Computed values

Q: What does r2SCAN give for Ti5Cu (space group Cmmm, no. 65)?
A: The formation energy is 0.0 eV per atom.

Q: What does PBEsol give for Cs2CuAuCl6 (space group I4/mmm, no. 139)?
A: The formation energy is -1.2 eV per atom.